First-principles data

At the HSE06 level, Pt2RbSe3 (No. 166) (cell parameters taken from CsPt2Se3) shows a calculated Eg (direct) of 1.835 eV. According to SevenNet-l3i5+D3(BJ) (machine-learned potential), Ca4Sr2TeSe5 (No. 5) (shear strain of +2.25% between the [100] and [010] directions) has a lowest optical phonon frequency at Γ (imaginary shown as negative) of 75.51 cm^-1. At the LDA level, Sn2Mg (No. 15) (remark: doubtful: it includes the strain energy of another functional's geometry) shows a formation energy from the elements of 0.00 eV/atom. According to r²SCAN-L, Co2MoTa (No. 65) has a DOS within ~0.2 eV of EF of 0.954 states/eV per atom and a Fermi velocity averaged over the Fermi surface of 3.864 10⁵ m/s. At the rSCAN level, Sn3Al3Sr2BaH3 (No. 146) (remark: doubtful: it includes the strain energy of another functional's geometry) shows a formation energy from the elements of -0.56 eV/atom. According to r2SCAN, GaInMnTe4 (No. 82) (cell parameters taken from MgInGaTe4) has a maximum site-projected spin moment of 4.535 Bohr magnetons. According to HSE06, A15 PtTa3 has a lowest optical phonon frequency at Γ (imaginary shown as negative) of 58.55 cm^-1. According to HSE06, MoWTa2C4 (No. 38) has a DOS within ~0.2 eV of EF of 0.518 states/eV per atom. According to RPA@r²SCAN, ZnCdO2 (No. 115) has a formation energy from the elements of -1.42 eV/atom. According to PET-MAD-S 1.6+D3(BJ) (machine-learned potential), ZnHgSSe (No. 156) ((0001)-plane biaxial strain: +1%) has an elastic strain energy of 1.391 meV per atom and a mean in-plane stress (negative in compression) of 0.905 GPa. According to r²SCAN+rVV10, AlTe (No. 160) (P = 4 GPa) has an atomic volume of 28.1 A^3/atom. According to HSE06, MoTiN (No. 74) has a DOS within ~0.2 eV of EF of 0.451 states/eV per atom, a Hill-averaged shear modulus GH of 104.4 GPa, a polycrystalline Young's modulus (Hill) of 275.6 GPa, a Poisson's ratio (Voigt–Reuss–Hill average) of 0.320, a longitudinal wave velocity of the polycrystalline aggregate of 7.280 km s⁻¹ and a vt (polycrystal) of 3.749 km s⁻¹. According to MACE-MPA-0 (machine-learned potential), ZnCuIrSr (No. 160) has a lowest optical phonon frequency at Γ (imaginary shown as negative) of 63.36 cm^-1. According to LDA, BiNiHf (No. 216) ((110)-plane biaxial strain: +3%) has a DOS within ~0.2 eV of EF of 0.632 states/eV per atom and a Fermi velocity averaged over the Fermi surface of 4.394 10⁵ m/s. According to HSE06, TaW2Mo2 (I4/mmm) has a calculated energy band gap of 0.00 eV. At the HSE06 level, AuWTi (No. 164) shows a formation energy from the elements of -0.02 eV/atom. According to PBEsol+D3(BJ), CsMg4Bi3 (P4/mmm) has a hole effective mass (harmonic mean over directions) of 0.126 m0, a Hill-averaged shear modulus GH of 17.64 GPa, a polycrystalline Young's modulus (Hill) of 43.56 GPa, an elastic modulus C11 of 60.79 GPa and an elastic modulus C12 of 12.96 GPa. At the LDA level, W2Mo2Se7S (No. 8) (-1.5% axial strain in the [001] direction) shows an atomic volume of 19.1 A^3/atom. At the PBEsol level, Bi2ZnSr2 (No. 36) shows a formation energy from the elements of -0.70 eV/atom. At the PBEsol level, Cd2Pt4Y3Ca (No. 5) shows an atomic volume of 21.3 A^3/atom. According to MEAM (force field), AuCd-type PtMo has a lowest optical phonon frequency at Γ (imaginary shown as negative) of 79.87 cm^-1. At the PBEsol+D3 level, LuAg3Br6 (No. 146) shows an atomic volume of 26.4 A^3/atom. According to PET-OMat-S (machine-learned potential), BaSiN2 (No. 122) ((110)-plane biaxial strain: +1.6%) has a lowest optical phonon frequency at Γ (imaginary shown as negative) of 79.53 cm^-1. At the r2SCAN level, VReS3Se (P3m1) shows a calculated energy band gap of 0.00 eV.